Relaxed structures from a DFT study of the aqueous oxidation of the Si-Ge bond of SiH(OH)2-GeH3 (a cluster model of SiGe) by H2O2 with NH3; 3 further explicit waters, its parts already together, multistep oxidation

They can include metastable forms and fragments. Learned potentials proposed many of the starting structures.

The reactants' complex (1 Ge, 17 H, 1 N, 7 O and 1 Si atoms, singlet), relaxed in B3LYP-D4 in a continuum of water:
27
pbc="F F F"
O -2.493 -1.423 -1.002
Si -1.236 -1.735 0.045
O 0.073 -0.85 -0.253
Ge -1.981 -1.29 2.289
O 2.299 2.128 -0.805
O 3.176 1.332 -1.629
N 1.377 0.659 1.521
O -2.862 1.296 -1.285
O -0.107 1.323 -1.71
O 2.537 -1.215 -1.083
H -2.733 -0.468 -1.095
H -1.005 -3.198 -0.126
H 1.897 1.287 0.879
H -0.868 -1.527 3.342
H -3.189 -2.151 2.735
H -2.417 0.188 2.458
H 1.399 1.956 -1.205
H 2.966 0.388 -1.362
H 0.776 1.213 2.138
H 0.791 0.008 0.902
H 2.035 0.118 2.09
H -3.07 1.734 -0.445
H -1.903 1.469 -1.434
H -0.05 0.451 -1.202
H -0.021 1.082 -2.646
H 3.029 -1.601 -0.343
H 1.582 -1.174 -0.774

The products' complex (1 Ge, 17 H, 1 N, 7 O and 1 Si atoms, singlet), relaxed in B3LYP-D4 in a continuum of water:
27
pbc="F F F"
O -1.444 -0.97 0.227
Si -1.504 -0.384 -1.259
O -1.154 -1.505 -2.425
Ge -0.597 2.668 -1.251
O -0.417 0.866 -1.444
O 0.827 -3.306 -1.774
N -1.039 0.733 2.219
O 2.018 0.104 -0.274
O 1.562 1.826 1.798
O 0.798 -2.213 0.721
H -0.111 -1.775 0.606
H -2.84 0.146 -1.634
H -0.437 -2.16 -2.234
H 0.842 3.195 -1.247
H -1.41 3.171 -2.454
H -1.323 2.927 0.079
H -1.112 0.245 3.116
H 1.669 -3.08 -2.199
H -0.086 1.15 2.127
H 0.795 -2.654 1.583
H -1.736 1.484 2.198
H -1.223 0.043 1.403
H 1.211 0.375 -0.769
H 1.832 1.214 1.065
H 2.197 1.664 2.511
H 0.93 -3.022 -0.832
H 1.754 -0.745 0.145

An intermediate (1 Ge, 17 H, 1 N, 7 O and 1 Si atoms, singlet), relaxed in B3LYP-D4 in a continuum of water:
27
pbc="F F F"
O 2.576 1.444 1.976
Si 1.238 1.467 0.833
O 1.841 0.189 -0.151
Ge -0.234 0.777 2.631
O -0.322 1.524 -0.128
O -0.205 2.091 -1.472
N -2.441 -0.12 -0.614
O 0.615 -2.264 0.388
O 0.759 -0.19 -2.644
O -0.989 -2.233 -1.792
H 3.317 2.011 1.715
H 1.576 2.829 0.32
H 2.763 -0.032 0.056
H 0.452 -0.276 3.544
H -1.599 0.154 2.242
H -0.583 1.959 3.575
H -1.632 0.508 -0.348
H 0.061 1.301 -2.012
H -2.947 -0.406 0.23
H -3.083 0.379 -1.237
H -2.063 -0.963 -1.1
H 1.044 -1.39 0.232
H 0.118 -2.152 1.214
H 0.127 -0.929 -2.517
H 1.279 -0.177 -1.807
H -0.43 -2.401 -0.989
H -1.239 -3.1 -2.144

An intermediate (1 Ge, 17 H, 1 N, 7 O and 1 Si atoms, singlet), relaxed in B3LYP-D4 in a continuum of water:
27
pbc="F F F"
O -1.632 -0.278 -0.013
Si -0.708 -1.11 -1.052
O 0.208 -0.057 -1.926
Ge -3.935 1.659 -1.243
O 1.281 -2.68 -0.743
O 0.25 -1.99 0.018
N 0.197 1.134 1.801
O 3.312 -1.147 -0.018
O 1.074 -1.428 2.64
O 2.072 1.295 -0.354
H -2.371 0.334 -0.383
H -1.412 -2.029 -1.958
H 0.594 -0.346 -2.768
H -3.539 2.978 -2.049
H -4.929 1.098 -2.359
H -5.072 2.356 -0.366
H 2.092 -2.135 -0.491
H 0.533 0.29 2.316
H 0.926 1.408 1.111
H -0.652 0.861 1.278
H -0.004 1.904 2.445
H 3.476 -1.281 0.929
H 2.959 -0.227 -0.089
H 0.52 -1.893 3.286
H 0.779 -1.759 1.765
H 1.448 0.981 -1.046
H 2.532 2.06 -0.732
